DFT results

We ran HSE06 hybrid DFT on the (010) surface of strontium magnesium nitride (Sr$_2$MgN$_2$) (space group No. 72) (Sr-terminated, with N beneath, from the bulk band edges) and found that its ionisation energy is 2.4 eV.